DFT results

When potassium azide (P4/mmm, No. 123) is calculated with hybrid DFT (HSE06), the calculated energy band gap is 4.94 eV.
We ran PBE0 on Ag2ZnGeTe4 (I-4, No. 82) (+3.6% shear deformation between [100] and [001]) and found that its calculated energy band gap is 1.41 eV.
When Ir2AgZn4 (Cmmm, No. 65) is calculated with DFT-PBEsol, the calculated energy band gap is 0.00 eV.
When HgSnSbBi (R3m, No. 160) is calculated with DFT (r2SCAN), the calculated energy band gap is 0.00 eV.
When VCr3S6 (R-3, No. 148) is calculated with hybrid DFT (HSE06) (remark: not the ground state), the calculated energy band gap is 1.41 eV.
We ran DFT (r2SCAN) on Bi2ZrO5 (Cmc21) and found that its calculated energy band gap is 3.10 eV.
When LaYO2Te (I4mm, No. 107) is calculated with hybrid DFT (HSE06), the calculated energy band gap is 2.25 eV.
When TaMnRu2 (P4/mmm, No. 123) is calculated with hybrid DFT (HSE06), the calculated energy band gap is 0.00 eV.
We ran DFT (r2SCAN) on BaAu2P4 (Fddd, No. 70) (ε_biax = -1% in the (010) plane) and found that its calculated energy band gap is 0.45 eV.
When MgCd2S3 (I-4m2) (+0.5% uniaxial strain along [001]) is calculated with DD-r²SCANH, the calculated energy band gap is 3.29 eV.
We ran hybrid DFT (HSE06) on Cd2Be2S3Se (Pmm2) and found that its calculated energy band gap is 2.79 eV.
When Y2IrCuC (P4/mmm, No. 123) (same cell size and shape as Y2IrAuC) is calculated with DFT-PBEsol, the calculated energy band gap is 0.00 eV.
When Rb2PdS2 (Immm, No. 71) is calculated with hybrid DFT (HSE06), the calculated energy band gap is 2.25 eV.
We ran hybrid DFT (HSE06) on AgNiP (P-6m2, No. 187) and found that its calculated energy band gap is 0.00 eV.
When CdSiPBi (I2_12_12_1, No. 24) is calculated with hybrid DFT (HSE06), the calculated energy band gap is 0.35 eV.
When ZrVCu2Ge4 (P4mm) is calculated with OFR2, the calculated energy band gap is 0.00 eV.